r2SCAN predicts that a neutral arsenic vacancy defect in silver thioarsenate (#31) (μ_As at the As-rich limit) (remark: ends as S on As's site beside a vacancy of S) has an unrelaxed defect formation energy of 5.79 eV. r2SCAN with HSE06 band edges predicts that a silicon substitutional on boron in B10 Ca1 H4 Li4 O20 (#30) (Wyckoff position 2b at (0.5, 0, 0.97)) has a number of unpaired spins in charge state +1 of 0.00 and a number of unpaired spins in charge state 0 of 1. r2SCAN with HSE06 band edges predicts that a lithium substitutional on zinc in Dy2 S4 Zn1 (#62) (remark: further charges may be stable) has a number of unpaired spins in charge state 0 of 1 and a number of unpaired spins in charge state -1 of 0.00. r2SCAN gives the (10-1) surface of AgSCN (C2/c) (ending in half a plane of Ag2N2 over C) a γ_surf of 0.13 J m-2. r2SCAN+rVV10 with HSE06 band edges predicts that a bismuth vacancy defect in B5 Bi3 O12 (#62) (Wyckoff position 4c at (0.04, 0.25, 0.19)) has a number of unpaired spins in charge state +1 of 0.00, a number of unpaired spins in charge state 0 of 1, a number of unpaired spins in charge state -1 of 0.00, a number of unpaired spins in charge state -2 of 1 and a number of unpaired spins in charge state -3 of 0.00. r2SCAN predicts that the (001) surface of TlCu4S3 (P4/mmm) (ending in half a plane of Tl over S) has a work function Φ of 3.62 eV. r2SCAN with HSE06 band edges predicts that a niobium substitutional on cerium in cerium(IV) silicate (#141) (remark: further charges may be stable) has an emission bandwidth at 300 K for hole capture by a center of charge 0 of 0.49 eV. r2SCAN predicts that an Au7 Rb3(110) slab (#65) (a half-occupied layer of RbAu termination above Rb) has a γ_surf of 0.41 J m-2.